We ran PBEsol on LiNbCl3 in P63/mmc and found that its elastic tensor component C11 is 44.12 GPa, its elastic tensor component C12 is 36.40 GPa, its elastic tensor component C13 is 12.60 GPa, its elastic tensor component C33 is 71.46 GPa and its elastic tensor component C44 is -0.90 GPa. We ran PBEsol on a 2D slab of Fe2AsCl (ε = +1.6% along the shortest lattice translation, zero transverse strain) and found that its magnetic moment per atom is 1.2 Bohr magnetons per atom. When In3Al3N5P in P3m1 (constrained to the Ga3Al3N5P lattice) is calculated with r²SCAN, the density of states within about 0.4 eV of the Fermi energy is 0.081 states/eV per atom. We ran rev-vdW-DF2 on Pb3C2Ge in Imm2 and found that its ΔEf is 1.1 eV/atom. We ran LDA on TaNbCo6 in P4/mmm (biaxially strained by -2.4% in the (100) plane) and found that its average volume per atom is 11 Å3/atom. When MoNb4N5 in Immm is calculated with PBE+SOC, the density of states within about 0.2 eV of the Fermi energy is 0.455 states/eV per atom. We ran PBE on Bi3V3N8 in Pm (-1.2% [100] uniaxial strain) (remark: doubtful) and found that its CBM effective mass is 0.68 m_e. We ran SevenNet-l3i5 (machine-learned potential) on cubic dicalcium silicide and found that its average volume per atom is 31 Å3/atom. We ran WC on B1 strontium sulphide (+2% [001] uniaxial strain) and found that its lowest optical-branch frequency at the BZ center (negative for an imaginary mode) is 165.5 1/cm. When alpha-Ga4GeO8 in C2/m (+6.75% shear strain between [010] and [001]) is calculated with GLLB-SC, the CBM effective mass is 0.31 m_e. We ran PET-OMAD-S (machine-learned potential) on TiIrCo2Si4 in Pm (at 8 GPa) and found that its average volume per atom is 12 Å3/atom. When GeSi2O6 in C222 (biaxially strained by +1% in the (001) plane) is calculated with PBE, the energy difference ΔE with respect to the unstrained lattice is 0.991 meV atom⁻¹ and the average of the two in-plane principal stresses (tension taken as positive) is 1.073 GPa.